Computed values

- FeCo3Ga4 (P4/mmm): AM05 ΔH$_{f}$ -0.3 eV atom⁻¹
- La6InPb2 (P-62m): WC (remark: doubtful: it includes the strain energy of another functional's geometry) ΔH$_{f}$ -0.4 eV atom⁻¹